{"formula": "AlAuS2", "sg": "P2/c", "case": "point defect Vac_S^×, 32-atom cell", "xc": "DFT-r2SCAN", "theoretical widest DOS gap near the Fermi level EF [eV]": 1.518, "theoretical HOMO-LUMO energy gap ΔEHL [eV]": 1.518}
{"formula": "orthorhombic FeSi2", "measured": "band gap 0.86 eV (β, quasidirect)", "xc": "DD-RSH-CAM", "theoretical widest DOS gap near the Fermi level EF [eV]": 1.424, "theoretical HOMO-LUMO energy gap ΔEHL [eV]": 1.424}
{"formula": "CN", "sg": "Pnnm", "xc": "GW (G0W0@r2SCAN)", "theoretical widest DOS gap near the Fermi level EF [eV]": 5.765, "theoretical HOMO-LUMO energy gap ΔEHL [eV]": 5.765}
{"formula": "Nb3KO8", "sg": "Cmcm", "case": "point defect S_O (site 4 of 5), 6.25% S", "measured": "undoped Nb3KO8 (Cmcm): optical gap 3.06 eV (solid-state synthesis, photocatalyst powder)", "xc": "DFT-r2SCAN", "theoretical widest DOS gap near the Fermi level EF [eV]": 2.083, "theoretical HOMO-LUMO energy gap ΔEHL [eV]": 2.083}
{"formula": "WBi6O12", "sg": "R-3", "case": "point defect S_O (next to 1 W), 1 in 24", "xc": "RS-DDH", "theoretical widest DOS gap near the Fermi level EF [eV]": 3.272, "theoretical HOMO-LUMO energy gap ΔEHL [eV]": 3.272}
{"formula": "ordered Hf0.25Zr0.75S1.75Se0.25", "sg": "P3m1", "xc": "rev-vdW-DF2", "theoretical widest DOS gap near the Fermi level EF [eV]": 0.342, "theoretical HOMO-LUMO energy gap ΔEHL [eV]": 0.342}
{"formula": "Pb3CdSn3Te7", "sg": "P1", "case": "neutral Te-on-Pb antisite (site 2 of 3), 28-atom cell", "xc": "DFT-HSE06", "theoretical widest DOS gap near the Fermi level EF [eV]": 0.510, "theoretical HOMO-LUMO energy gap ΔEHL [eV]": 0.510}
{"formula": "SrSiO3", "sg": "P-1", "case": "point defect Sn_Si (site 3 of 3), 1 in 6", "xc": "HLE17", "theoretical widest DOS gap near the Fermi level EF [eV]": 3.952, "theoretical HOMO-LUMO energy gap ΔEHL [eV]": 3.952}
{"formula": "Ba2F2BrI", "sg": "P4mm", "case": "point defect H_i^×, 24-atom cell", "xc": "DFT-HSE06", "theoretical widest DOS gap near the Fermi level EF [eV]": 2.827, "theoretical HOMO-LUMO energy gap ΔEHL [eV]": 2.827, "total spin magnetic moment of the cell [Bohr magnetons]": 1}
{"formula": "CaTeO4", "sg": "Pbcn", "case": "point defect N_O (next to 2 Te), 1 in 32", "xc": "DFT-r2SCAN", "theoretical widest DOS gap near the Fermi level EF [eV]": 1.837, "theoretical HOMO-LUMO energy gap ΔEHL [eV]": 1.837}
{"formula": "Al4B3As7", "sg": "Imm2", "xc": "optB88-vdW", "theoretical widest DOS gap near the Fermi level EF [eV]": 0.841, "theoretical HOMO-LUMO energy gap ΔEHL [eV]": 0.841}
{"formula": "ordered MoS0.5Se0.5Te", "sg": "P1", "xc": "DFT (LDA)", "theoretical widest DOS gap near the Fermi level EF [eV]": 0.622, "theoretical HOMO-LUMO energy gap ΔEHL [eV]": 0.622}
{"formula": "VSc3O6", "sg": "R-3", "xc": "r2SCAN+rVV10", "theoretical widest DOS gap near the Fermi level EF [eV]": 2.457, "theoretical HOMO-LUMO energy gap ΔEHL [eV]": 0.714}
{"formula": "MgCaLi2Cl6", "sg": "R3", "case": "point defect Zn_Ca, 1 in 4", "xc": "M08-SO", "theoretical widest DOS gap near the Fermi level EF [eV]": 8.633, "theoretical HOMO-LUMO energy gap ΔEHL [eV]": 8.633}
{"formula": "chalcopyrite CuAlSe2", "sg": "I-42d", "case": "C substituting for Se, 12.5% C", "measured": "undoped CuAlSe2 (chalcopyrite, I-42d): band gap 2.67 eV", "xc": "SCAN", "theoretical widest DOS gap near the Fermi level EF [eV]": 1.498, "theoretical HOMO-LUMO energy gap ΔEHL [eV]": 0.000}
{"formula": "C40 CrSi2", "measured": "band gap 0.3 eV (approximate)", "xc": "PBE0", "theoretical widest DOS gap near the Fermi level EF [eV]": 1.922, "theoretical HOMO-LUMO energy gap ΔEHL [eV]": 1.922}
{"formula": "SiO2", "sg": "Ama2", "measured": "SiO2 (amorphous, fused silica): band gap 9.0 eV (298 K)", "xc": "MGGAC", "theoretical widest DOS gap near the Fermi level EF [eV]": 6.887, "theoretical HOMO-LUMO energy gap ΔEHL [eV]": 6.887}
{"formula": "TlSbSe2", "sg": "P1", "case": "point defect As_Se (site 1 of 8), 1 in 16", "measured": "undoped TlSbSe2 (monoclinic, P21): band gap 0.82 eV (single crystal)", "xc": "DFT-HSE06", "theoretical widest DOS gap near the Fermi level EF [eV]": 0.667, "theoretical HOMO-LUMO energy gap ΔEHL [eV]": 0.000}
{"formula": "Cs4AsI", "sg": "R-3m", "case": "neutral Cs vacancy (next to 1 As), 24-atom cell", "xc": "SOGGA", "theoretical widest DOS gap near the Fermi level EF [eV]": 0.253, "theoretical HOMO-LUMO energy gap ΔEHL [eV]": 0.000}
{"formula": "hexagonal delafossite CuYO2", "case": "point defect Ta_Y, 12.5% Ta", "measured": "undoped CuYO2 (phase not stated): optical gap 3.5 eV", "xc": "HSE03", "remark": "doubtful: the moment doesn't fit the electron count, so bands are partly filled on this k-mesh", "theoretical widest DOS gap near the Fermi level EF [eV]": 1.881, "theoretical HOMO-LUMO energy gap ΔEHL [eV]": 0.000, "total spin magnetic moment of the cell [Bohr magnetons]": 1.5, "maximum spin magnetic moment on a single atom [Bohr magnetons]": 0.672}
{"formula": "Mg3Zn3S2Te4", "sg": "P1", "xc": "DFT-HSE06", "theoretical widest DOS gap near the Fermi level EF [eV]": 2.209, "theoretical HOMO-LUMO energy gap ΔEHL [eV]": 2.209}
{"formula": "ordered Sn0.125Si0.875C", "sg": "C2", "case": "point defect C_i^×, 48-atom cell", "xc": "GW (G0W0@r2SCAN)", "remark": "doubtful", "theoretical widest DOS gap near the Fermi level EF [eV]": 0.809}
{"formula": "Ga4Al3P2As5", "sg": "Cm", "xc": "DFT-PBEsol", "theoretical widest DOS gap near the Fermi level EF [eV]": 1.335, "theoretical HOMO-LUMO energy gap ΔEHL [eV]": 1.335}
{"formula": "FeSeS", "sg": "P21/c", "case": "neutral Se-on-S antisite, 24-atom cell", "xc": "DFT-HSE06", "theoretical widest DOS gap near the Fermi level EF [eV]": 2.174, "theoretical HOMO-LUMO energy gap ΔEHL [eV]": 2.174}